We ran PBEsol on the hafnium nitride HfN [P63/mmc, hexagonal] (on the lattice of NbN) (remark: doubtful) and found that its ⟨v_F⟩ is 5.529 10⁵ m/s.
We ran r2SCAN on hcp Mg [P63/mmc, hexagonal] (remark: doubtful) and found that its ⟨v_F⟩ is 9.240 10⁵ m/s.
When the Au-Cu-Al compound Au2CuAl [I-4m2, tetragonal] is calculated with AM05 (remark: doubtful), the ⟨v_F⟩ is 9.576 10⁵ m/s.
When hcp Re [P63/mmc, hexagonal] (+2.4% biaxial strain in the (0001) plane, other dimensions held) is calculated with revPBE (remark: doubtful), the ⟨v_F⟩ is 4.529 10⁵ m/s.
We ran revPBE on nickeline (NiAs) [P63/mmc] (-2% biaxial strain in the (0001) plane) (remark: doubtful) and found that its ⟨v_F⟩ is 5.427 10⁵ m/s.
We ran LDA on the Ru-Ir compound RuIr [P-6m2, hexagonal] (on the lattice of LiIr) (remark: doubtful) and found that its ⟨v_F⟩ is 6.061 10⁵ m/s.
We ran MS2 on the Ti-Au-Al compound TiAu2Al [Fm-3m, cubic] (remark: doubtful) and found that its ⟨v_F⟩ is 4.778 10⁵ m/s.
We ran r2SCAN on ZrHfN2 [P-6m2] (remark: doubtful) and found that its ⟨v_F⟩ is 4.706 10⁵ m/s.